DFT results

Task: estimate the r2SCAN+rVV10 result for I-4 Ti3Ge(101) on Pm-3m Pd3Sn(111).
Answer: work of separation 3.37 J m⁻², smallest cross-interface atomic separation 2.44 Å and ΔΦ (Ti₃Ge relative to Pd₃Sn) -0.66 eV